Simulation summary

| Formula | Symmetry | Case | Theory | Remark | Result |
|---|---|---|---|---|---|
| corundum-type V2O3 | R-3c | In atom occupying a vanadium lattice site, 1 in every 16 substituted | r2SCAN meta-GGA | - | average DOS within approximately ±0.4 eV of the Fermi level 0.433 states/eV per atom; spin polarisation near the Fermi level 99.41 %; net spin magnetization integrated over the cell 30 μ_B; largest atomic spin magnetic moment 1.704 μ_B |
| rhombohedral Au3Cu2 | R-3m | - | DFT (PBEsol) | - | average DOS within approximately ±0.4 eV of the Fermi level 0.310 states/eV per atom |
| tetragonal Ta2Si | I4/mcm | Bi atom occupying a Si lattice site, 1 in every 8 substituted | r²SCAN-L | - | average DOS within approximately ±0.4 eV of the Fermi level 0.613 states/eV per atom |
| cubic RhPdCuIn | F-43m | - | r2SCAN meta-GGA | - | average DOS within approximately ±0.4 eV of the Fermi level 0.313 states/eV per atom |
| Sn3Si5C6Ge2 | P1 | - | optB86b-vdW | - | average DOS within approximately ±0.4 eV of the Fermi level 0.152 states/eV per atom |
| ZrIn2Ga | P4/mmm | Nb substituting for Zr, 1 in 8 | r2SCAN meta-GGA | - | average DOS within approximately ±0.4 eV of the Fermi level 0.413 states/eV per atom |
| Nb2Si | I4/mcm | - | HSE06 hybrid DFT | - | average DOS within approximately ±0.4 eV of the Fermi level 0.514 states/eV per atom |
| tetragonal SrAu2P | I-4m2 | Se atom occupying a P lattice site, 1 in every 9 substituted | r2SCAN meta-GGA | - | average DOS within approximately ±0.4 eV of the Fermi level 0.318 states/eV per atom |
| monoclinic TaWS3Se | Pm | Sb atom occupying a S lattice site (site 6 of 6), 1 in every 12 substituted | HSE06+D3(BJ) | doubtful: the cells may differ in a second way, such as a distortion that only some of them made, so their differences needn't come from the stated change | average DOS within approximately ±0.4 eV of the Fermi level 0.276 states/eV per atom |
| tetragonal Au12Cu3Zn | P4/mmm | neutral Cu vacancy (site 2 of 2), 32-atom supercell | DFT (PBEsol) | - | average DOS within approximately ±0.4 eV of the Fermi level 0.287 states/eV per atom |
| tetragonal ScAg5 | P4/mmm | - | HSE12s | - | average DOS within approximately ±0.4 eV of the Fermi level 0.352 states/eV per atom |
| trigonal YZr3Al8 | P3m1 | Ti atom occupying a Zr lattice site (next to 12 Al, 3 Y and 1 Zr), 11.1% Ti substitution | TM | - | average DOS within approximately ±0.4 eV of the Fermi level 0.433 states/eV per atom |
| cubic Hf6PdSb | Pm-3 | - | DFT-LDA | - | average DOS within approximately ±0.4 eV of the Fermi level 0.877 states/eV per atom |
| orthorhombic LaRh2Pt3 | Cmmm | - | DFT-LDA | - | average DOS within approximately ±0.4 eV of the Fermi level 0.826 states/eV per atom |
| tetragonal MgMnAu14 | P4/mmm | neutral antisite Mg on the Au sublattice (site 2 of 5), 32-atom supercell | r²SCAN+rVV10 | - | average DOS within approximately ±0.4 eV of the Fermi level 0.302 states/eV per atom; spin polarisation near the Fermi level -8.65 %; net spin magnetization integrated over the cell 9.274 μ_B; largest atomic spin magnetic moment 4.474 μ_B |
| cubic NbCo2 | Fd-3m | Cr atom occupying a Nb lattice site, 1 in every 8 substituted | r2SCAN meta-GGA | - | average DOS within approximately ±0.4 eV of the Fermi level 1.062 states/eV per atom; spin polarisation near the Fermi level -11.63 %; largest atomic spin magnetic moment 3.137 μ_B |
| monoclinic IrGe2 | C2/m | - | SCAN+rVV10 | doubtful | average DOS within approximately ±0.4 eV of the Fermi level 0.324 states/eV per atom |
| tetragonal Ag2CuSbS4 | I-42m | As atom occupying a S lattice site, 1 in every 16 substituted | optPBE-vdW | - | average DOS within approximately ±0.4 eV of the Fermi level 0.264 states/eV per atom |
| cubic NbCo4Al | F-43m | Ta atom occupying a Nb lattice site, 1 in every 4 substituted | DFT-LDA | - | average DOS within approximately ±0.4 eV of the Fermi level 1.192 states/eV per atom; net spin magnetization integrated over the cell 0.001 μ_B; largest atomic spin magnetic moment 0.000 μ_B |
| MgLaNi2Ga2 | P-3m1 | - | DFT (PBEsol) | - | average DOS within approximately ±0.4 eV of the Fermi level 0.646 states/eV per atom |
| cubic BaW4O12 | Im-3m | P atom occupying an O lattice site, 1 in every 24 substituted | HSE03 | - | average DOS within approximately ±0.4 eV of the Fermi level 0.154 states/eV per atom |
| rhombohedral Pd3Tl2S2 | R-3m | - | DFT (PBEsol) | - | average DOS within approximately ±0.4 eV of the Fermi level 0.504 states/eV per atom; Hill shear modulus 19.37 GPa; Young's modulus (Voigt–Reuss–Hill average) 53.23 GPa; elastic constant C11 96.99 GPa; elastic constant C12 67.79 GPa; elastic constant C13 48.25 GPa |
| MgAgAs-type ErNiSb | - | - | r2SCAN meta-GGA | - | average DOS within approximately ±0.4 eV of the Fermi level 1.347 states/eV per atom; spin polarisation near the Fermi level -95.83 %; largest atomic spin magnetic moment 2.946 μ_B |
| monoclinic Sr3Ca3Sn10 | C2 | - | HISS | - | average DOS within approximately ±0.4 eV of the Fermi level 0.324 states/eV per atom; enthalpy of mixing ΔH_mix from the Cmcm end members Sr3Sn5 and Ca3Sn5 13.83 meV atom⁻¹ |